formula & space group & functional & remark & energy of mixing ΔE$_{mix}$ (reference states: BaCaTi$_{2}$O$_{6}$ and SrCaTi$_{2}$O$_{6}$, both in space group P4/mmm) [meV per atom] \\
\hline
BaSrCa2Ti4O12 & I4/mmm & SevenNet-0+D3(BJ) (machine-learned potential) & doubtful: the cell and its end members may not have kept one structure & 2.389 \\